First-principles data

Within SevenNet-0 (machine-learned potential), GaAlB2N4 (P3m1) is found to have a shear modulus (Hill average) of 113.8 GPa, a Young's modulus (Hill average) of 297.6 GPa, an elastic constant C11 of 394.4 GPa, an elastic constant C12 of 196.0 GPa, an elastic constant C13 of 140.4 GPa and an elastic constant C33 of 593.6 GPa. Within PET-OMat-S (machine-learned potential), MgSnN2 (P-6m2) is found to have a shear modulus (Hill average) of 62.22 GPa, a Young's modulus (Hill average) of 161.1 GPa, an elastic constant C11 of 176.1 GPa, an elastic constant C12 of 120.8 GPa, an elastic constant C13 of 73.71 GPa and an elastic constant C33 of 297.7 GPa. Within PET-MAD-S 1.6 (machine-learned potential), InF3 (Pm-3m) is found to have a shear modulus (Hill average) of 37.10 GPa, a Young's modulus (Hill average) of 99.03 GPa, an elastic constant C11 of 245.4 GPa, an elastic constant C12 of 27.02 GPa, an elastic constant C44 of 14.31 GPa and a Poisson's ratio (Hill average) of 0.335. Within PET-OMat-S (machine-learned potential), Fe4C (Pm-3m) (on the lattice of Fe4N) is found to have a shear modulus (Hill average) of 41.39 GPa, a Young's modulus (Hill average) of 115.3 GPa, an elastic constant C11 of 281.0 GPa, an elastic constant C12 of 127.0 GPa, an elastic constant C44 of 26.59 GPa and a Poisson's ratio (Hill average) of 0.392. Within DFT (PBE), ordered In0.5Ga0.5Sb (P3m1) (remark: doubtful) is found to have a shear modulus (Hill average) of 22.17 GPa, a Young's modulus (Hill average) of 55.99 GPa, an elastic constant C11 of 70.96 GPa, an elastic constant C12 of 25.99 GPa, an elastic constant C13 of 18.55 GPa and an elastic constant C33 of 85.76 GPa. Ga2NP (P-4m2) was studied in PET-OMat-S (machine-learned potential), where its shear modulus (Hill average) equals 71.06 GPa, its Young's modulus (Hill average) equals 174.3 GPa, its elastic constant C11 equals 229.4 GPa, its elastic constant C12 equals 23.02 GPa, its elastic constant C13 equals 70.27 GPa and its elastic constant C33 equals 170.7 GPa. rock salt InN was studied in SevenNet-l3i5 (machine-learned potential), where its shear modulus (Hill average) equals 84.76 GPa, its Young's modulus (Hill average) equals 214.9 GPa, its elastic constant C11 equals 254.4 GPa, its elastic constant C12 equals 104.4 GPa, its elastic constant C44 equals 91.98 GPa and its Poisson's ratio (Hill average) equals 0.268. ordered Ta0.4Nb0.6C (Amm2) was studied in PET-OMAD-S (machine-learned potential), where its shear modulus (Hill average) equals 117.1 GPa and its Young's modulus (Hill average) equals 305.9 GPa. PtNiCo2 (C2/m) was studied in PET-OMat-S (machine-learned potential), where its shear modulus (Hill average) equals 95.27 GPa, its Young's modulus (Hill average) equals 244.4 GPa, its Poisson's ratio (Hill average) equals 0.282, its longitudinal speed of sound in a polycrystal equals 4.991 km/s, its transverse speed of sound in a polycrystal equals 2.748 km/s and its elastic Debye temperature equals 395.8 K. CSi7 (I-42m) was studied in PET-MAD-S 1.6 (machine-learned potential), where its shear modulus (Hill average) equals 72.20 GPa, its Young's modulus (Hill average) equals 176.9 GPa, its elastic constant C11 equals 178.3 GPa, its elastic constant C12 equals 70.15 GPa, its elastic constant C13 equals 72.69 GPa and its elastic constant C33 equals 178.0 GPa. Within GFN1-xTB (tight binding), Ga4PAs2Sb (Cm) is found to have a shear modulus (Hill average) of 29.13 GPa, a Young's modulus (Hill average) of 75.06 GPa, a Poisson's ratio (Hill average) of 0.289, a Vickers hardness (empirical estimate) of 4.398 GPa, a longitudinal speed of sound in a polycrystal of 4.484 km/s and a transverse speed of sound in a polycrystal of 2.444 km/s. Within SevenNet-l3i5 (machine-learned potential), Ir2PtCoSi4 (Pm) is found to have a shear modulus (Hill average) of 40.26 GPa and a Young's modulus (Hill average) of 111.9 GPa. KLaSn2O6 (P4/mmm) was studied in DFT (PBE), where its shear modulus (Hill average) equals 82.31 GPa, its Young's modulus (Hill average) equals 206.8 GPa, its elastic constant C11 equals 262.3 GPa, its elastic constant C12 equals 70.99 GPa and its elastic constant C13 equals 83.40 GPa. Within MACE-MPA-0 (machine-learned potential), CdHgZnTe3 (P3m1) is found to have a shear modulus (Hill average) of 14.29 GPa, a Young's modulus (Hill average) of 37.97 GPa, an elastic constant C11 of 60.05 GPa, an elastic constant C12 of 27.29 GPa, an elastic constant C13 of 22.50 GPa and an elastic constant C33 of 67.49 GPa. Y2ScAlN4 (R3m) was studied in PET-OMat-S+D3(BJ) (machine-learned potential), where its shear modulus (Hill average) equals 112.9 GPa, its Young's modulus (Hill average) equals 281.0 GPa, its elastic constant C11 equals 331.5 GPa, its elastic constant C12 equals 125.9 GPa, its elastic constant C13 equals 87.16 GPa and its elastic constant C33 equals 391.1 GPa. Within PET-OMat-S (machine-learned potential), Ru3Ir2NiCu2 (C222) is found to have a shear modulus (Hill average) of 100.9 GPa, a Young's modulus (Hill average) of 265.6 GPa, a Poisson's ratio (Hill average) of 0.317, a longitudinal speed of sound in a polycrystal of 5.235 km/s, a transverse speed of sound in a polycrystal of 2.712 km/s and an elastic Debye temperature of 382.3 K. Within SevenNet-0 (machine-learned potential), Cu2FeSiTe4 (Fmm2) is found to have a shear modulus (Hill average) of 10.65 GPa, a Young's modulus (Hill average) of 29.82 GPa, a Poisson's ratio (Hill average) of 0.399, a longitudinal speed of sound in a polycrystal of 3.376 km/s, a transverse speed of sound in a polycrystal of 1.383 km/s and an elastic Debye temperature of 155.6 K. Pt2Co2GeSi3 (Pm) was studied in MACE-MPA-0 (machine-learned potential), where its shear modulus (Hill average) equals 80.37 GPa and its Young's modulus (Hill average) equals 210.5 GPa. cubic Li3Bi (Fm-3m) was studied in PET-OMat-S (machine-learned potential), where its shear modulus (Hill average) equals 19.58 GPa, its Young's modulus (Hill average) equals 47.41 GPa, its elastic constant C11 equals 36.47 GPa, its elastic constant C12 equals 22.71 GPa, its elastic constant C44 equals 38.12 GPa and its Poisson's ratio (Hill average) equals 0.210. Within SevenNet-0 (machine-learned potential), SiZr2TiO8 (I-4) is found to have a shear modulus (Hill average) of 47.81 GPa, a Young's modulus (Hill average) of 132.7 GPa, an elastic constant C11 of 315.1 GPa, an elastic constant C12 of 185.2 GPa, an elastic constant C13 of 124.3 GPa and an elastic constant C33 of 288.9 GPa. Within PET-MAD-S 1.6+D3(BJ) (machine-learned potential), AgBiF4 (R-3m) is found to have a shear modulus (Hill average) of 25.83 GPa, a Young's modulus (Hill average) of 69.17 GPa, an elastic constant C11 of 132.0 GPa, an elastic constant C12 of 62.36 GPa, an elastic constant C13 of 49.13 GPa and an elastic constant C33 of 83.12 GPa. ordered Ge1.5Si1.5N4 (C2) was studied in DFT (PBEsol), where its shear modulus (Hill average) equals 121.2 GPa and its Young's modulus (Hill average) equals 308.9 GPa. TlGa2AlP4 (Pm) was studied in PET-OMat-S (machine-learned potential), where its shear modulus (Hill average) equals 40.03 GPa, its Young's modulus (Hill average) equals 100.5 GPa, its Poisson's ratio (Hill average) equals 0.256, its longitudinal speed of sound in a polycrystal equals 5.171 km/s, its transverse speed of sound in a polycrystal equals 2.963 km/s and its elastic Debye temperature equals 347.0 K. Within MACE-MPA-0 (machine-learned potential), Ba3RhTaO7 (I4mm) is found to have a shear modulus (Hill average) of 46.48 GPa, a Young's modulus (Hill average) of 122.0 GPa, an elastic constant C11 of 203.0 GPa, an elastic constant C12 of 74.05 GPa, an elastic constant C13 of 73.18 GPa and an elastic constant C33 of 143.8 GPa.